Computed values

Calculations on Al2B4AsP3Sb2 (Cm, monoclinic) with DFT-r2SCAN yield a polycrystalline P-wave velocity of 7.168 km s⁻¹, a polycrystalline transverse sound velocity of 4.388 km s⁻¹ and a Debye temperature from elastic constants of 559.1 K.
With DFT-r2SCAN, we obtain for Co2Pt5Ni3 (C2/m, monoclinic) a polycrystalline P-wave velocity of 4.810 km s⁻¹, a polycrystalline transverse sound velocity of 2.589 km s⁻¹ and a Debye temperature from elastic constants of 363.8 K.
Calculations on ordered Si0.5Ge0.5C (Pmn21, orthorhombic) with DFT-r2SCAN yield a polycrystalline P-wave velocity of 9.306 km s⁻¹, a polycrystalline transverse sound velocity of 5.692 km s⁻¹ and a Debye temperature from elastic constants of 826.2 K.
Calculations on HfAuCuIn (F-43m) with PET-OMAD-S (machine-learned potential) yield a polycrystalline P-wave velocity of 3.591 km s⁻¹, a polycrystalline transverse sound velocity of 1.454 km s⁻¹ and a Debye temperature from elastic constants of 189.3 K.
Calculations on Sn2GeTe2Se2 (C2/m, monoclinic) with DFT-r2SCAN yield a polycrystalline P-wave velocity of 3.374 km s⁻¹, a polycrystalline transverse sound velocity of 1.670 km s⁻¹ and a Debye temperature from elastic constants of 183.1 K.
With PET-OMat-S+D3(BJ) (machine-learned potential), we obtain for SrCaGe (F-43m, cubic) a polycrystalline P-wave velocity of 4.171 km s⁻¹, a polycrystalline transverse sound velocity of 2.435 km s⁻¹ and a Debye temperature from elastic constants of 250.3 K.
Calculations on Au2Cu4MgZn (C222) with DFT-PBEsol yield a polycrystalline P-wave velocity of 4.126 km s⁻¹, a polycrystalline transverse sound velocity of 1.859 km s⁻¹ and a Debye temperature from elastic constants of 260.7 K.
Calculations on CaLaPtSi (Pm, monoclinic) with DFT-r2SCAN yield a polycrystalline P-wave velocity of 3.854 km s⁻¹, a polycrystalline transverse sound velocity of 1.863 km s⁻¹ and a Debye temperature from elastic constants of 212.9 K.
Experimentally, KI (Fm-3m) has a longitudinal speed of sound of 2.536 km/s (rock salt, single crystal, 295 K, Hill average of single-crystal constants, ultrasonic pulse), a transverse speed of sound of 1.375 km/s (rock salt, single crystal, 300 K, Hill average of single-crystal constants, ultrasonic pulse) and a Debye temperature of 132 K (limit as T approaches 0 K). With DFT (LDA), we obtain for B1 potassium iodide a polycrystalline P-wave velocity of 2.725 km s⁻¹, a polycrystalline transverse sound velocity of 1.454 km s⁻¹ and a Debye temperature from elastic constants of 141.9 K.
With DFT-PBEsol, we obtain for GdYSc2O6 (Pmn21, orthorhombic) a polycrystalline P-wave velocity of 7.011 km s⁻¹, a polycrystalline transverse sound velocity of 3.809 km s⁻¹, a Debye temperature from elastic constants of 550.0 K and a direction-averaged hole mass mh (harmonic mean) of 0.990 mₑ.
With DFT-PBEsol, we obtain for TiRuFeGe (F-43m, cubic) a polycrystalline P-wave velocity of 6.651 km s⁻¹, a polycrystalline transverse sound velocity of 3.645 km s⁻¹ and a Debye temperature from elastic constants of 518.4 K.
With PET-OMat-S+D3(BJ) (machine-learned potential), we obtain for Al4GaN3As2 (P1, triclinic) a polycrystalline P-wave velocity of 7.185 km s⁻¹, a polycrystalline transverse sound velocity of 4.115 km s⁻¹ and a Debye temperature from elastic constants of 558.3 K.
Calculations on Hf3ZrN (Pm-3m, cubic) with SevenNet-0 (machine-learned potential) yield a polycrystalline P-wave velocity of 4.784 km s⁻¹, a polycrystalline transverse sound velocity of 2.003 km s⁻¹ and a Debye temperature from elastic constants of 252.8 K.
With PBEsol+D3, we obtain for NaCl-type barium polonide a polycrystalline P-wave velocity of 2.892 km s⁻¹, a polycrystalline transverse sound velocity of 1.612 km s⁻¹ and a Debye temperature from elastic constants of 152.6 K.
Calculations on Mn3CoSi (P213, cubic) with DFT-r2SCAN (remark: doubtful) yield a polycrystalline P-wave velocity of 6.355 km s⁻¹, a polycrystalline transverse sound velocity of 3.506 km s⁻¹ and a Debye temperature from elastic constants of 494.7 K.
With DFT-r2SCAN, we obtain for ScFeCo2Sb2 (Pmn21, orthorhombic) a polycrystalline P-wave velocity of 5.272 km s⁻¹, a polycrystalline transverse sound velocity of 2.935 km s⁻¹ and a Debye temperature from elastic constants of 376.6 K.
Calculations on ordered ZrRhSb0.25As0.75 (P-43m, cubic) with DFT-PBEsol yield a polycrystalline P-wave velocity of 5.465 km s⁻¹, a polycrystalline transverse sound velocity of 2.806 km s⁻¹ and a Debye temperature from elastic constants of 351.5 K.
With DFT-PBEsol, we obtain for fluorite-type radium fluoride a polycrystalline P-wave velocity of 3.540 km s⁻¹, a polycrystalline transverse sound velocity of 1.811 km s⁻¹ and a Debye temperature from elastic constants of 218.4 K.
Calculations on ordered Al0.2In0.8As0.4Sb0.6 (Cm, monoclinic) with PET-MAD-S 1.6+D3(BJ) (machine-learned potential) yield a polycrystalline P-wave velocity of 3.876 km s⁻¹, a polycrystalline transverse sound velocity of 2.068 km s⁻¹ and a Debye temperature from elastic constants of 220.0 K.
With MEAM (force field), we obtain for CrCo3 (Pm-3m) a polycrystalline P-wave velocity of 5.970 km s⁻¹, a polycrystalline transverse sound velocity of 2.981 km s⁻¹ and a Debye temperature from elastic constants of 446.7 K.
With DFT-PBEsol, we obtain for K2Pd2CoS4 (Fmmm, orthorhombic) a polycrystalline P-wave velocity of 3.134 km s⁻¹, a polycrystalline transverse sound velocity of 1.427 km s⁻¹ and a Debye temperature from elastic constants of 170.6 K.
Calculations on LiNbCoAl (F-43m, cubic) with DFT-r2SCAN yield a polycrystalline P-wave velocity of 6.988 km s⁻¹, a polycrystalline transverse sound velocity of 4.137 km s⁻¹ and a Debye temperature from elastic constants of 580.9 K.
With MACE-MPA-0 (machine-learned potential), we obtain for Sc6Sn2O (Fm-3m, cubic) a polycrystalline P-wave velocity of 5.327 km s⁻¹, a polycrystalline transverse sound velocity of 2.864 km s⁻¹ and a Debye temperature from elastic constants of 348.3 K.
With DFT-PBEsol, we obtain for Ni5Si (Cmmm) a polycrystalline P-wave velocity of 6.467 km s⁻¹, a polycrystalline transverse sound velocity of 3.277 km s⁻¹ and a Debye temperature from elastic constants of 501.8 K.